DFT results

DFT-PBEsol run on Ga3AlInAsSb4 (space group Cm, monoclinic) finished: E_mix (ref. Ga3Al2AsSb4 and Ga3In2AsSb4, both Cm) = -0.233 meV/atom